DFT results

## mono-F-terminated Si(100)-(2×1) (one F bonded to each dimer atom), etch step F2(g) → F (on a further Si) + F (on its neighbour Ge and a further Si), with the surface's Ge-Si parted (the first reaction of F2 near the Si-Ge back bond of (*Ge)(*Si)SiF2; once the site has reacted with 1 F2; Ge in place of one of the site's Si neighbours), periodic surface cell, 1.18 nm² in area
RPBE//r²SCAN+rVV10 results
remark: not checked against measurements
adsorption energy E_ads prior to reaction, with negative values for exothermic adsorption: 0.17 eV
ΔE_rxn (separated reactants → product): -4.77 eV

## a-SiO₂ surface, OH coverage 4.1 nm⁻², etch step (*O)3Si(OH) + HF(g) → (*O)3SiF + H2O(g) (HF replacing OH), initial first coordination shell of one Si: four O neighbors at 1.59, 1.61, 1.64, 1.65 Å, in-plane cell area 1.45 nm²
RPBE//r²SCAN+rVV10 results
remark: not checked against measurements; one patch of a glass that a learned potential made; one site of one small amorphous model; the surface is metastable, as it has a lower form
adsorption energy E_ads prior to reaction, with negative values for exothermic adsorption: -0.43 eV
net reaction energy including product desorption, relative to the separated reactants: -0.15 eV
overall reaction energy at the most favorable site found, separated reactants to separated products: -0.33 eV
final-state energy before desorption, relative to the separated reactants: -0.44 eV
product desorption energy: 0.29 eV